At the HSEsol level, an ultrathin sheet of SnGe5S3Se3 (remark: doubtful) shows an ionization potential (IP) of 4.82 eV.

According to PBEsol, an ultrathin sheet of Sn5CdO6 (remark: doubtful) has an ionization potential (IP) of 4.84 eV.

According to r2SCAN, a sheet of MoTe4Br (+1% uniaxial strain in its plane, at right angles to a shortest lattice vector) has an ionization potential (IP) of 5.24 eV.

According to PBE+D3, an ultrathin sheet of GaS (gallium(II) sulfide) (on the lattice of GaSe) has an ionization potential (IP) of 6.07 eV.

According to WC, a sheet of GeBiSbTe4 (+1% biaxial strain in its plane) (remark: doubtful) has an ionization potential (IP) of 4.72 eV.

At the LDA level, an ultrathin sheet of GaSbSe2Te (remark: doubtful) shows an ionization potential (IP) of 5.13 eV.

At the LDA level, an ultrathin sheet of BN (boron nitride) shows an ionization potential (IP) of 6.09 eV.

At the optB88-vdW level, an ultrathin sheet of ZrHfS2Se2 (+1% biaxial strain in its plane) (remark: doubtful) shows an ionization potential (IP) of 6.19 eV.

According to PBE+D3, an ultrathin sheet of MgO (magnesium oxide) has an ionization potential (IP) of 5.02 eV.

At the PBEsol level, an ultrathin sheet of ScSbSeTe2 (remark: doubtful) shows an ionization potential (IP) of 5.02 eV.

At the PBEsol level, a sheet of GeBiSbSe4 (-1.2% biaxial strain in its plane) (remark: doubtful) shows an ionization potential (IP) of 5.51 eV.

At the PBE level, an ultrathin sheet of SnZrN2Cl2 shows an ionization potential (IP) of 7.01 eV.

According to LDA, an ultrathin sheet of TlBr (thallium bromide) has an ionization potential (IP) of 5.29 eV.

According to PBE, an ultrathin sheet of HfSSe has an ionization potential (IP) of 5.74 eV.

At the PBEsol level, an ultrathin sheet of Al2BN3 (+1% biaxial strain in its plane) shows an ionization potential (IP) of 5.41 eV.

According to LDA, a sheet of BiTeI (remark: doubtful) has an ionization potential (IP) of 5.72 eV.

At the r2SCAN+SOC level, a sheet of ZrSeTe (remark: doubtful) shows an ionization potential (IP) of 5.80 eV.

According to PBEsol+U, an ultrathin sheet of CrSBr (chromium sulfide bromide) (+2.4% uniaxial strain in its plane, at right angles to a shortest lattice vector) has an ionization potential (IP) of 6.49 eV.

According to HSE06, an ultrathin sheet of MoO3 (molybdenum trioxide) (+0.8% biaxial strain in its plane) has an ionization potential (IP) of 9.63 eV.

According to PBE+D3, an ultrathin sheet of BiSbTe3 (+0.75% biaxial strain in its plane) has an ionization potential (IP) of 4.44 eV.

According to PBE+rVV10L, an ultrathin sheet of ordered MoS0.5Se1.5 (remark: doubtful) has an ionization potential (IP) of 5.31 eV.

At the LAK level, an ultrathin sheet of Sn4ZrHfS12 (+2% uniaxial strain along a shortest lattice vector) shows an ionization potential (IP) of 7.27 eV.

At the PBEsol level, an ultrathin sheet of HfNI (hafnium nitride iodide) (+2% biaxial strain in its plane) shows an ionization potential (IP) of 5.27 eV.

According to revPBE+D3, an ultrathin sheet of As2S3 (arsenic trisulfide) has an ionization potential (IP) of 5.56 eV.